Simulation summary

[transition-state theory on HSE06-D3(BJ)//r2SCAN+rVV10 with a ωB97M-V cluster correction] dimerized Ge(100)-(2×1) with one terminal Ge-H bond per dimer atom, etch step (*Ge)GeCl3 → *GeCl + GeCl2(g) (GeCl2 leaving; once the site has reacted with 2 HCl), 1.28 nm² cell (remark: r2SCAN+rVV10 missed its lab check on barriers; the products lie above the transition state): log₁₀[k(25 °C)/s⁻¹] for the barrier-crossing step = -1.1, log₁₀[k(250 °C)/s⁻¹] for the barrier-crossing step = 5.1, log₁₀[k(600 °C)/s⁻¹] for the barrier-crossing step = 8.5
[transition-state theory on r2SCAN+rVV10] (101)-oriented alpha-cristobalite SiO2 with a silanol number of 4.9 OH/nm2 (all single silanols), reaction O-H* + AsCl3 → O-AsCl2* + HCl (first ligand exchange), 1.63 nm² cell (remark: this method missed its lab check on barriers): log10 of the rate constant (s⁻¹) for reaction from the adsorbed state at 300 °C = 3.9, log10 of the rate constant (s⁻¹) for reaction from the adsorbed state at 400 °C = 5.0